DFT results

Compound; Space group; Method; Cell volume per atom [Å³/atom]
Zn4HgSeTe4; R3m; HSE; 29
TiW3; Immm; EAM (force field); 16